Experiment gives Ru2FeSi (Fm-3m) an ordered moment of 3.7 μB (Heusler, L21/B2, for Fe, 4.2 K). GGA-PBEsol predicts that Ru2FeSi in Fm-3m has an electronic DOS in a window of about ±0.2 eV centered on the Fermi energy of 0.667 states/eV per atom, a Fermi-surface average of vF of 3.315 10⁵ m/s, a degree of spin polarisation around EF of 50.74 % and a maximum local spin moment of 2.877 Bohr magnetons.